Within r2SCAN+U, tetragonal Li2CdNpF8 (lithium cadmium neptunium fluoride) in I-4 is found to have a site moments (Np) of 2.62 μB. Within r2SCAN+U, monoclinic WP2O7 in P2_1 is found to have a site moments (W) of 0.96 μB. Within DFT-r2SCAN, triclinic NiCr11S16 (nickel chromium sulfide) in P-1 is found to have a site moments (Ni) of -1.16 μB. Within r2SCAN+U, monoclinic TlPu2Cl6 (thallium plutonium chloride) in C2/m is found to have a site moments (Pu) of 5.12 μB. tetragonal Ti-V-Pt compound Ti2VPt9 in P4/mmm was studied in DFT-r2SCAN, where its site moments (Ti) equals 0.06 μB and its site moments (V) equals 1.81 μB. Within DFT-r2SCAN, Li6Rh2O7 in P-1 is found to have a site moments (Rh) of 0.51 μB. Within DFT-r2SCAN, TiV2Al in F-43m is found to have a site moments (Ti) of -0.52 μB. Within r2SCAN+rVV10, orthorhombic Rb2MnSe3 (rubidium manganese selenide) in Cmcm is found to have a site moments (Mn) of 3.20 μB.